the reaction Ru(Me-amd)(CO)* → Ru(CO)* + Me-amd* on Ru(0001), Me-amd: N,N'-dimethylacetamidinate / harmonic transition-state theory on RPBE//rev-vdW-DF2 / log10 of the forward rate constant in s⁻¹ (200 °C) 8.6 / log10 of the forward rate constant in s⁻¹ (300 °C) 9.4 / log10 of the forward rate constant in s⁻¹ (400 °C) 9.9 / log10 of the backward rate constant in s⁻¹ (300 °C, per site at unit coverages) 10.9